{"compound": "PtPdS4", "system": "sheet", "method": "r2SCAN meta-GGA", "calculated minimum direct energy gap [eV]": 1.458}
{"compound": "WMo3O8", "space_group": "P-6m2", "method": "HSE06@PBE", "calculated electronic band gap [eV]": 1.27}
{"compound": "WReSSe₃", "space_group": "P3m1", "system": "at 2 GPa", "method": "r²SCAN+rVV10", "calculated electronic band gap [eV]": 0.00}
{"compound": "MoReTe4", "space_group": "P-6m2", "method": "rev-vdW-DF2", "theoretical density [g cm⁻³]": 8.585, "mean distance to the closest neighbouring atom [angstrom]": 2.718, "lattice constant a [angstrom]": 3.593, "length of lattice vector c [angstrom]": 13.71, "average nearest-neighbor distance at the 3-coordinate Te site [angstrom]": 2.718}